DFT results

formula & symmetry & system & method & result \\
\hline
CsCuBr3 & I4/mmm & (100) surface, 14.6 Å film & PET-OMat-S (machine-learned potential) & surface energy σ 0.06 J/m^2 \\
Zn2STe & I-42d, tetragonal & - & Stillinger-Weber (force field) & Hill shear modulus 34.50 GPa; Young's modulus E in the Hill approximation 91.88 GPa; C11 121.1 GPa; C12 68.10 GPa; C13 77.36 GPa; C33 134.7 GPa \\